Computed values

formula & space group & theory & result \\
\hline
intermetallic LaAu$_4$Zn & F$\bar{4}$3m, #216 & GGA-PBEsol & polarization-averaged intraband plasma energy 3.429 eV; ρ × λ (directional average) 15.61 10⁻¹⁶ Ω m²; polycrystalline longitudinal sound velocity 3.089 km s⁻¹ \\
ordered Cd$_{0.75}$Hg$_{0.25}$Se & R3m, #160 & GGA-PBEsol & average volume per atom 28.3 Å³/atom \\